We ran transition-state theory on r2SCAN+rVV10 on the ligand transfer F* + Hhfac → hfac* + HF, which hands hfac to a top Si atom (originally bonded to 3 O and 1 F) on amorphous SiO2 with 4.1 F per nm² (1.45 nm² cell) (remark: this method missed its lab check on barriers; a lower path may exist; one patch of a glass that a learned potential made) and found that its log10 of the rate of crossing the barrier in s⁻¹ (from the gas at 1 Torr, per free site, 150 °C) is -10.9, its log10 of the rate of crossing the barrier in s⁻¹ (from the gas at 1 Torr, per free site, 250 °C) is -9.0, its log10 of the rate of crossing the barrier in s⁻¹ (from the gas at 1 Torr, per free site, 350 °C) is -7.6, its log10 of the rate constant of crossing the barrier in s⁻¹ (from the adsorbed state, 150 °C) is -5.5, its log10 of the rate constant of crossing the barrier in s⁻¹ (from the adsorbed state, 250 °C) is -2.2 and its log10 of the rate constant of crossing the barrier in s⁻¹ (from the adsorbed state, 350 °C) is 0.0.

We ran transition-state theory on r2SCAN+rVV10 on the reaction SiHCl(g) + H* → SiH2Cl* (insertion in a surface bond) at a surface Si atom at a step's edge on H-terminated Si(001)-(2×1) with nonrebonded SB steps (cell cross-section 4.73 nm² parallel to the surface) (remark: not checked against measurements) and found that its log10 of the rate of crossing the barrier in s⁻¹ (from the gas at 1 Torr, per free site, 800 °C) is 4.2, its log10 of the rate of crossing the barrier in s⁻¹ (from the gas at 1 Torr, per free site, 1000 °C) is 3.8, its log10 of the rate constant of crossing the barrier in s⁻¹ (from the adsorbed state, 400 °C) is 11.5, its log10 of the rate constant of crossing the barrier in s⁻¹ (from the adsorbed state, 600 °C) is 11.8, its log10 of the rate constant of crossing the barrier in s⁻¹ (from the adsorbed state, 800 °C) is 11.9 and its log10 of the rate constant of crossing the barrier in s⁻¹ (from the adsorbed state, 1000 °C) is 12.0.